HSE06 gives ordered CoPTe₀.₆₂₅Se₀.₃₇₅ [P1, triclinic] a calculated smallest direct gap of 1.296 eV and a hole effective mass (harmonic mean over directions) of 0.379 m_0.

r²SCAN predicts that La₂S₂HF [P-6m2, hexagonal] has a calculated smallest direct gap of 2.626 eV.